First-principles data

* ordered In0.6Ga0.4N (Cm), N-site Si (Si_{N}) (site 2 of 5), 1-in-15 replacement: SCAN+rVV10 cell spin magnetic moment 1.058 Bohr magnetons, maximum site-projected spin moment 0.206 Bohr magnetons
* LiBaBO3 (P2_1/c), Li-site Pb (Pb_{Li}), 1-in-4 replacement: PBEsol+U cell spin magnetic moment 1 Bohr magnetons, maximum site-projected spin moment 0.414 Bohr magnetons
* ZrCl2I2 (P2/c), neutral Cu interstitial, 30-atom cell: r²SCAN+D3(BJ)-ATM (remark: doubtful) cell spin magnetic moment 1 Bohr magnetons
* Ca2NCl (P6_3/mmc), neutral N vacancy (V_{N}), 32 atoms per supercell: r²SCAN+D4 (remark: doubtful) cell spin magnetic moment 0.333 Bohr magnetons, maximum site-projected spin moment 0.013 Bohr magnetons
* CuCNS (P63mc), Pd substituting for Cu, 1 in 8: TASK (remark: doubtful: the moment doesn't fit the electron count, so bands are partly filled on this k-mesh) cell spin magnetic moment 0.502 Bohr magnetons, maximum site-projected spin moment 0.212 Bohr magnetons
* trirutile-type NiTa2O6, Ta-site Ca (Ca_{Ta}), 1-in-8 replacement: r²SCAN+rVV10 cell spin magnetic moment 5 Bohr magnetons, maximum site-projected spin moment 1.380 Bohr magnetons
* TaIrSi (F-43m), As substituting for Si, 1 in 16: PBEsol (remark: doubtful: the moment doesn't fit the electron count, so bands are partly filled on this k-mesh) cell spin magnetic moment 0.510 Bohr magnetons, maximum site-projected spin moment 0.024 Bohr magnetons
* Ag2CdSiS3Te (Cm), Te-site Br (Br_{Te}), 1-in-4 replacement: r2SCAN (remark: doubtful) cell spin magnetic moment 0.167 Bohr magnetons, maximum site-projected spin moment 0.034 Bohr magnetons
* InAl6Sb7 (R3m), neutral Sb vacancy (site 6 of 7), 42-atom cell: DD-PBE0 (remark: doubtful) cell spin magnetic moment 0.000 Bohr magnetons, maximum site-projected spin moment 0.000 Bohr magnetons
* ordered KLi2As0.5Sb0.5 (Pmm2), K-site Sr (Sr_{K}) (site 2 of 2), 1-in-8 replacement: r2SCAN cell spin magnetic moment 0.926 Bohr magnetons, maximum site-projected spin moment 0.144 Bohr magnetons
* FeB2O4 (C2/c), neutral O vacancy (V_{O}) (4-fold site), 28 atoms per supercell: r2SCAN (remark: not the ground state) cell spin magnetic moment 14 Bohr magnetons, maximum site-projected spin moment 3.462 Bohr magnetons
* Ca2VN3 (Cmc2_1), neutral native vanadium interstitial, 36 atoms per supercell: r²SCAN+rVV10 cell spin magnetic moment 1 Bohr magnetons, maximum site-projected spin moment 0.422 Bohr magnetons